DFT results

Calculations on LuThPd2 [Amm2] with DFT (PBE) yield a volume per atom of 23.1 A^3/atom.
Calculations on CoSr₃N₃ [P6₃/m, #176] with DFT (PBEsol) yield a calculated density of 4.78 g/cc and a DOS at the Fermi level of 0.56 per eV per atom.